DFT results

Formula, Symmetry, System, Method, Remark, Formation energy [eV]
rhombohedral Zn3Ga2Se6, R3, "V_Zn^0 center, 44-atom cell, chemical potentials of the pure elements", HSE06, doubtful: it includes the strain energy of another functional's geometry, 2.97
orthorhombic FeZnSnO4, Imma, "H_i^0 center, 28-atom cell, chemical potentials of the pure elements", optPBE-vdW, doubtful: it includes the strain energy of another functional's geometry, 1.16
MgInBi, F-43m, "neutral In-on-Mg antisite, 24-atom cell, from the pure elements", LDA, doubtful: it includes the strain energy of another functional's geometry, 0.59
rhombohedral ScGeSbSe4, R3m, "V_Se^0 center (next to 3 Ge), 28-atom cell, chemical potentials of the pure elements", PET-OMat-S (machine-learned potential), doubtful: it includes the strain energy of another functional's geometry, 2.24
rhombohedral Sn3PtS8, R-3m, "Sn_S^0 center (next to 1 Pt and 2 Sn), 24-atom cell, chemical potentials of the pure elements", LDA, doubtful: it includes the strain energy of another functional's geometry, 1.29
Sr3NbAl2O9, P-3m1, "neutral Nb-on-Al antisite, 45-atom cell, from the pure elements", PET-OMat-S (machine-learned potential), -, -3.30
Bi2Te3, -, "neutral Te vacancy (site 3 of 3) in a sheet, 30-atom cell, Bi-rich", r²SCAN, -, 1.13
trigonal FeCoAl, P3m1, "Fe_Co^0 center (14-fold site), 36-atom cell, chemical potentials of the pure elements", SevenNet-0 (machine-learned potential), -, 0.32
orthorhombic CsLiCu2Br4, I222, "V_Cu^0 center, 32-atom cell, chemical potentials of the pure elements", SevenNet-l3i5+D3(BJ) (machine-learned potential), -, -0.55
hexagonal Hf2CoAl3, P63/mmc, "Al_Hf^0 center, 36-atom cell, chemical potentials of the pure elements", HSE06, doubtful: it includes the strain energy of another functional's geometry, 1.03
tetragonal CuHg2GaSe4, I-42m, "V_Cu^0 center, 32-atom cell, chemical potentials of the pure elements", PBEsol, -, 0.57
triclinic Ga8Se3S5, P1, "V_Ga^0 center (site 2 of 8), 32-atom cell, chemical potentials of the pure elements", LDA, doubtful: it includes the strain energy of another functional's geometry, 2.25
orthorhombic Pt2GeSn, Pmmn, "Pt_Sn^0 center, 32-atom cell, chemical potentials of the pure elements", PBEsol, -, 1.57
triclinic Cs2SnZn2Te4, P-1, "V_Zn^0 center, 27-atom cell, chemical potentials of the pure elements", PBEsol, -, 1.09
Ba2Ag4SnGe3, P-4m2, "neutral Ge interstitial, 30-atom cell, from the pure elements", HSE06, doubtful: it includes the strain energy of another functional's geometry, 1.25
La3Au8Al3, P-1, "neutral Au vacancy (site 1 of 4), 28-atom cell, from the pure elements", r²SCAN, -, 1.11
cubic Nb15In, Pm-3m, "N_i^0 center, Nb-rich limit, 32-atom supercell", SOGGA, doubtful: it includes the strain energy of another functional's geometry, -2.63
Ba3Sr3AgZn2, P31m, "neutral Sr-on-Ba antisite, 27-atom cell, from the pure elements", r²SCAN, -, -0.08
rhombohedral NiBi2PtO6, R3, "H_i^0 center, 30-atom cell, chemical potentials of the pure elements", r²SCAN, -, 0.67
Mg3GeSi4N8, C2, "neutral Si vacancy (site 1 of 3), 32-atom cell, from the pure elements", r²SCAN, -, 4.73
hexagonal Au2Sn3, P63/mmc, "V_Sn^0 center (4-fold site), Sn-rich limit, 40-atom supercell", PBEsol, doubtful, 0.72
monoclinic Na2CdSnO4, P2/m, "Na_Sn^0 center, 32-atom cell, chemical potentials of the pure elements", PBEsol, -, 5.09
tetragonal Sc3Co2Pd, P4/mmm, "Co_Pd^0 center, 24-atom cell, chemical potentials of the pure elements", HSE06, doubtful: it includes the strain energy of another functional's geometry, 1.29
cubic Ti6Ru7Al16, Fm-3m, "V_Ti^0 center, 29-atom cell, chemical potentials of the pure elements", HSE06, doubtful: it includes the strain energy of another functional's geometry, 1.26